Computed values

compound, system, functional, remark, C_Q (e²qQ/h) of ¹⁷O [MHz]
a-InGaZnO4 at a low density of 5.24 g/cm³, "O atom (bonded to 2 In and 1 Ga; 3.62 Å from the defect) at interstitial H (charge -1; as a hydroxyl; nearest metals Ga at 2.5 Å, In at 2.6 Å, Zn at 2.8 Å, In at 3.0 Å and In at 3.1 Å)", HSE06 on r²SCAN geometries, "such values missed their lab check; a learned potential made the glass; metals trap two of the electrons, and in HSE06 such forms are almost never as stable as charge +1", 4.70